Computed values

According to PBE0-1/3, MgV2O6 (space group C2/m) (-3.6% uniaxial strain along [100]) (remark: doubtful: a label or description may not fit the structure that was computed) has a theoretical smallest direct gap of 5.887 eV.

At the r2SCAN level, Ba3SrCa4Sb4 (space group Amm2, orthorhombic) shows a density of 4.277 g/cm³, a mean distance to the nearest neighbour of 3.431 Å, a lattice constant a of 7.050 Å, a lattice constant b of 7.051 Å, a lattice constant c of 17.91 Å and a mean distance from Sr to its 13 nearest neighbours of 3.980 Å.

According to PBEsol+SOC, CoGe (space group Pnma) (on the lattice of CoSi) has a net moment of 0.05 μB per atom.

According to PET-OMat-S (machine-learned potential), Ti2CuGe (space group P4/mmm, tetragonal) (+1% (001) biaxial strain) (remark: without LO-TO splitting) has a top optical phonon of 306 cm⁻¹.

According to PET-OMat-S (machine-learned potential), AlB3As2P2 (space group Fmm2) has a volume of 15.0 Å³ per atom.

At the optB88-vdW level, Y4PbGe7 (space group Cm, monoclinic) (remark: doubtful: it includes the strain energy of another functional's geometry) shows an energy of mixing from YGe2 and YPb2 in the Cmcm structure of 66.47 meV/atom.

According to PET-MAD-S 1.6 (machine-learned potential), Ag4Zn (space group Immm, orthorhombic) (remark: without LO-TO splitting) has a top optical phonon of 157 cm⁻¹.

According to PET-MAD-S 1.6 (machine-learned potential), Mg2YZn3 (space group P4/mmm, tetragonal) (remark: without LO-TO splitting) has a top optical phonon of 255 cm⁻¹.